Simulation summary

Calculations on ordered ZrSi₀.₅Ge₀.₅ (Pmmm, No. 47) with TPSS (remark: doubtful: it includes the strain energy of another functional's geometry) yield a formation energy of -0.64 eV per atom.
Calculations on ordered Sc₀.₂₅In₀.₂₅Al₀.₂₅Ga₀.₂₅N (Imma, No. 74) (-1.6% biaxial strain in the (010) plane) with PET-OMat-S (machine-learned potential) yield an energy relative to the unstrained cell of 7.507 meV/atom and a mean in-plane stress, positive in tension of -7.100 GPa.
Calculations on ReWS₂Te₂ (P6̄m2, No. 187) with LDA yield a density of states within about 0.2 eV of the Fermi level of 0.372 states/eV per atom.
Calculations on CaLi₄Se₂I₂ (P4/mmm, No. 123) with PBEsol yield a formation energy of -1.36 eV per atom.
Calculations on 2H-WTe₂ (P6₃/mmc, No. 194) with rev-vdW-DF2 (remark: without LO-TO splitting) yield a highest zone-center phonon of 239 cm⁻¹.
Calculations on a freestanding sheet of ordered GaSe₀.₅S₀.₅ with r²SCAN (remark: doubtful) yield an ionization energy of 6.34 eV.
With mBJ, we obtain for CdMnTe2 (Cm) (-1.5% biaxial strain in the (001) plane) a magnetic moment of 0.00 μB per atom.
With PBE, we obtain for Sn₂CSi (P4̄m2, No. 115) (remark: doubtful) a density of states within about 0.2 eV of the Fermi level of 0.098 states/eV per atom.
With PBE, we obtain for ordered AlP₀.₅As₀.₂₅Sb₀.₂₅ (Pmm2, No. 25) (+0.5% uniaxial strain along [100]) a longest distance from Al to its first shell of neighbours of 2.640 Å and a mean transverse strain of -0.122 %.
With PBEsol, we obtain for TiSiC₂ (R3m, No. 160) a hole mass (harmonic mean over directions) of 1.381 m_e.
Calculations on a freestanding sheet of MoSe₂ with PBEsol (remark: without LO-TO splitting) yield a highest zone-center phonon of 356 cm⁻¹.
With LDA, we obtain for ReSTe (P63mc) a density of states within about 0.2 eV of the Fermi level of 0.768 states/eV per atom.